Computed values

At the r²SCAN level, Zr (P6_3/mmc) shows a mean atoms-in-molecules (AIM) charge on Zr of 0.00 e.
At the r2SCAN+U level, Fe2Li2Si4O11 (P-1) shows a mean atoms-in-molecules (AIM) charge on Li of 0.91 e, a mean atoms-in-molecules (AIM) charge on Fe of 1.51 e, a mean atoms-in-molecules (AIM) charge on Si of 3.33 e and a mean atoms-in-molecules (AIM) charge on O of -1.65 e.
At the r²SCAN level, CuNiMg2 (P4/mmm) shows a mean atoms-in-molecules (AIM) charge on Mg of 1.56 e, a mean atoms-in-molecules (AIM) charge on Ni of -1.70 e and a mean atoms-in-molecules (AIM) charge on Cu of -1.41 e.
According to r²SCAN, CrLiK2H6 (P-3m1) has a mean atoms-in-molecules (AIM) charge on K of 0.83 e, a mean atoms-in-molecules (AIM) charge on Li of 0.87 e, a mean atoms-in-molecules (AIM) charge on Cr of 1.20 e and a mean atoms-in-molecules (AIM) charge on H of -0.62 e.
At the r²SCAN level, VRhZn (P4/nmm) shows a mean atoms-in-molecules (AIM) charge on V of 0.72 e, a mean atoms-in-molecules (AIM) charge on Rh of -0.94 e and a mean atoms-in-molecules (AIM) charge on Zn of 0.22 e.
According to r²SCAN, Be4H7Br (Pmn21) has a mean atoms-in-molecules (AIM) charge on Be of 1.67 e, a mean atoms-in-molecules (AIM) charge on H of -0.84 e and a mean atoms-in-molecules (AIM) charge on Br of -0.82 e.
At the r2SCAN+rVV10 level, C11H13NO3 (P-1) shows a mean atoms-in-molecules (AIM) charge on C of 0.30 e, a mean atoms-in-molecules (AIM) charge on H of 0.13 e, a mean atoms-in-molecules (AIM) charge on O of -1.25 e and a mean atoms-in-molecules (AIM) charge on N of -1.34 e.
According to r²SCAN, RuYGeSi (P2_1/m) has a mean atoms-in-molecules (AIM) charge on Y of 1.70 e, a mean atoms-in-molecules (AIM) charge on Ru of -1.36 e, a mean atoms-in-molecules (AIM) charge on Ge of -0.84 e and a mean atoms-in-molecules (AIM) charge on Si of 0.50 e.